Task: estimate the HSE06 result for the (110) GaCuPdHf surface (F-43m, no. 216) (slab thickness = 6.6 Å).
Answer: WF 4.26 eV

Task: estimate the r2SCAN result for the (11-20) GaPdSc surface (P-6m2, no. 187) (slab thickness = 6.5 Å).
Answer: WF 4.38 eV

Q: What does PBEsol give for the (100) Co2SrGeP surface (I4mm, no. 107) (slab thickness = 7.5 Å)?
A: The WF is 3.63 eV.

Task: estimate the HSEsol result for the (110) ordered ScIn0.8Ga0.2 surface (P4/mmm, no. 123) (slab thickness = 9.0 Å).
Answer: WF 3.83 eV

Q: What does HSE06 give for the (11-20) surface of Be2Hf (P6/mmm) (5.7 Å film)?
A: The WF is 4.43 eV.

Q: What does r2SCAN+rVV10 give for the (110) Ni4SrP2 surface (Cmmm, no. 65) (slab thickness = 14.9 Å)?
A: The WF is 4.55 eV.

Q: What does PBEsol give for the (100) Mo4W2Nb surface (I4mm, no. 107) (slab thickness = 7.9 Å)?
A: The WF is 4.10 eV.

Task: estimate the r2SCAN result for the (11-20) Au2MgCa surface (R-3m, no. 166) (slab thickness = 9.3 Å).
Answer: WF 3.66 eV